Calculated properties

Crystal  Space group  Functional  Remark  Formation energy per atom [eV atom⁻¹]
MgZrNi2  Amm2  hybrid DFT (HSE06)  doubtful: it includes the strain energy of another functional's geometry  -0.24
trigonal GeNi4SiSr2  P-3m1  hybrid DFT (HSE06)  doubtful: it includes the strain energy of another functional's geometry  -0.45
tetragonal intermetallic Y5GaAl4  P4/mmm  MACE-MPA-0 (machine-learned potential)  -  -0.46
tetragonal CGe  P4_2/mnm  RPA@r2SCAN  -  0.38